{"compound": "Sc3IrGaAl2Ge2", "space_group": "Amm2", "method": "r²SCAN", "plasma frequency [eV]": 2.78, "rms band velocity at the Fermi level [×10⁵ m/s]": 4.33, "λ × ρ_0 [×10⁻¹⁶ Ω m²]": 28.9, "ħω_p,min [eV]": 2.61, "maximum plasma energy ħω_p [eV]": 3.02, "ρ × λ (best axis) [×10⁻¹⁶ Ω m²]": 21.1}
{"compound": "Au2Pd8Mn", "space_group": "C2/m, No. 12", "method": "r²SCAN", "plasma frequency [eV]": 4.63, "rms band velocity at the Fermi level [×10⁵ m/s]": 4.14, "λ × ρ_0 [×10⁻¹⁶ Ω m²]": 12.7, "ħω_p,min [eV]": 4.39, "maximum plasma energy ħω_p [eV]": 4.97, "ρ × λ (best axis) [×10⁻¹⁶ Ω m²]": 11.8}
{"compound": "Y2Rh3Zn", "space_group": "P63/mmc", "method": "r²SCAN", "plasma frequency [eV]": 3.37, "rms band velocity at the Fermi level [×10⁵ m/s]": 3.06, "λ × ρ_0 [×10⁻¹⁶ Ω m²]": 14.3, "ħω_p,min [eV]": 3.29, "maximum plasma energy ħω_p [eV]": 3.52, "ρ × λ (best axis) [×10⁻¹⁶ Ω m²]": 13.9}
{"compound": "Ga3CuV12", "space_group": "Pmmm, No. 47", "method": "r²SCAN", "plasma frequency [eV]": 1.76, "rms band velocity at the Fermi level [×10⁵ m/s]": 1.27, "λ × ρ_0 [×10⁻¹⁶ Ω m²]": 22.7, "ħω_p,min [eV]": 1.69, "maximum plasma energy ħω_p [eV]": 1.81, "ρ × λ (best axis) [×10⁻¹⁶ Ω m²]": 22.2}
{"compound": "DyOsB4", "space_group": "Pbam", "method": "r²SCAN", "plasma frequency [eV]": 2.98, "rms band velocity at the Fermi level [×10⁵ m/s]": 5.01, "λ × ρ_0 [×10⁻¹⁶ Ω m²]": 29.7, "ħω_p,min [eV]": 2.67, "maximum plasma energy ħω_p [eV]": 3.13, "ρ × λ (best axis) [×10⁻¹⁶ Ω m²]": 25.7}
{"compound": "Al4Au3Sr2Si", "space_group": "P-4m2, No. 115", "method": "r²SCAN", "plasma frequency [eV]": 4.89, "rms band velocity at the Fermi level [×10⁵ m/s]": 6.70, "λ × ρ_0 [×10⁻¹⁶ Ω m²]": 14.5, "ħω_p,min [eV]": 3.04, "maximum plasma energy ħω_p [eV]": 5.59, "ρ × λ (best axis) [×10⁻¹⁶ Ω m²]": 11.2}
{"compound": "Ta2Zr3C5", "space_group": "R-3m, No. 166", "method": "r²SCAN", "plasma frequency [eV]": 5.02, "rms band velocity at the Fermi level [×10⁵ m/s]": 6.83, "λ × ρ_0 [×10⁻¹⁶ Ω m²]": 14.1}
{"compound": "ZnCeSbO", "space_group": "P4/nmm, No. 129", "method": "r²SCAN", "plasma frequency [eV]": 0.29, "rms band velocity at the Fermi level [×10⁵ m/s]": 1.73, "ħω_p,min [eV]": 0.10, "maximum plasma energy ħω_p [eV]": 0.34, "transport spin polarization [%]": 49}